- H-decorated V_Ga near the SiO2/polar-face GaN interface, 3.3 Å from the SiO2/Ga-face GaN(0001) interface (interface 1), on the GaN side: DFT (r2SCAN) (remark: one site in one model; a metastable level in HSE06; the defect moves or rebonds away from this site; an unsure charge correction; the same calculation in HSE06 missed its lab check) transition level above valence band of GaN (+4/+3) 0.01 eV
- missing oxygen atom with 2 added hydrogen atoms near the GaN(0001)/Al2O3 interface, a-Al2O3/GaN(0001) Ga-face, interface 1, 1.1 Å into the a-Al2O3: hybrid DFT (HSE06) (remark: one site in one model; one charge is only metastable; the passivant doesn't stay bonded at the defect; this method missed its lab check) transition level above valence band of GaN (+3/+2) -0.08 eV